First-principles data

crystal & symmetry & method & formation energy [eV/atom] \\
\hline
La2GeSiO7 & Cm & r²SCAN & -3.1 \\